At the r2SCAN+U shifted to the HSE06 gap level, FeSr₂SbO₆ [P2₁/c, monoclinic] shows a direct absorption onset at α = 1 μm⁻¹ of 3.92 eV, a calculated absorption onset relative to the band gap of 0.44 eV, a direct absorption onset at α = 10 μm⁻¹ of 4.12 eV, an α at 589 nm (direct transitions only) of 0.00 per μm and a maximum theoretical PV efficiency for a 0.5-micrometer-thick absorber (direct absorption only) of 0.1 %.
According to r2SCAN+rVV10 shifted to the HSE06 gap, IrHgTlCl₆ [P312, trigonal] has a direct absorption onset at α = 1 μm⁻¹ of 3.28 eV, a calculated absorption onset relative to the band gap of 0.43 eV, a direct absorption onset at α = 10 μm⁻¹ of 3.60 eV, an α at 589 nm (direct transitions only) of 0.00 per μm and a maximum theoretical PV efficiency for a 0.5-micrometer-thick absorber (direct absorption only) of 2.2 %.
According to r2SCAN shifted to the HSE06 gap, Rb₂SeOF₄ [Cmcm, orthorhombic] has a direct absorption onset at α = 1 μm⁻¹ of 6.88 eV, a calculated absorption onset relative to the band gap of 0.07 eV, a direct absorption onset at α = 10 μm⁻¹ of 6.92 eV, an α at 589 nm (direct transitions only) of 0.00 per μm and a maximum theoretical PV efficiency for a 0.5-micrometer-thick absorber (direct absorption only) of 0.0 %.
At the r2SCAN+U+rVV10 shifted to the HSE06 gap level, W₃CsBr₃Cl₄ [P-31c, trigonal] shows a direct absorption onset at α = 1 μm⁻¹ of 4.23 eV, a calculated absorption onset relative to the band gap of 0.04 eV, a direct absorption onset at α = 10 μm⁻¹ of 4.28 eV, an α at 589 nm (direct transitions only) of 0.00 per μm and a maximum theoretical PV efficiency for a 0.5-micrometer-thick absorber (direct absorption only) of 0.0 %.
At the r2SCAN+rVV10 shifted to the HSE06 gap level, C₁₆H₁₆N₄O₆S₂ [P-1, triclinic] shows a direct absorption onset at α = 1 μm⁻¹ of 3.91 eV, a calculated absorption onset relative to the band gap of 0.16 eV, a direct absorption onset at α = 10 μm⁻¹ of 3.93 eV, an α at 589 nm (direct transitions only) of 0.00 per μm and a maximum theoretical PV efficiency for a 0.5-micrometer-thick absorber (direct absorption only) of 0.1 %.
According to r2SCAN+U+rVV10 shifted to the HSE06 gap, CsYFe2Cl8 [P-1] has a direct absorption onset at α = 1 μm⁻¹ of 3.97 eV, a calculated absorption onset relative to the band gap of 0.29 eV, a direct absorption onset at α = 10 μm⁻¹ of 5.03 eV, an α at 589 nm (direct transitions only) of 0.00 per μm and a maximum theoretical PV efficiency for a 0.5-micrometer-thick absorber (direct absorption only) of 0.1 %.
At the r2SCAN+U shifted to the HSE06 gap level, Ni₃TeO₆ [R-3, rhombohedral] shows a direct absorption onset at α = 1 μm⁻¹ of 4.00 eV, a calculated absorption onset relative to the band gap of 0.24 eV, a direct absorption onset at α = 10 μm⁻¹ of 4.85 eV, an α at 589 nm (direct transitions only) of 0.00 per μm and a maximum theoretical PV efficiency for a 0.5-micrometer-thick absorber (direct absorption only) of 0.1 %.
At the r2SCAN shifted to the HSE06 gap level, TlKH₂Cl₄ [I422, tetragonal] shows a direct absorption onset at α = 1 μm⁻¹ of 5.16 eV, a calculated absorption onset relative to the band gap of 0.12 eV, a direct absorption onset at α = 10 μm⁻¹ of 5.57 eV, an α at 589 nm (direct transitions only) of 0.00 per μm and a maximum theoretical PV efficiency for a 0.5-micrometer-thick absorber (direct absorption only) of 0.0 %.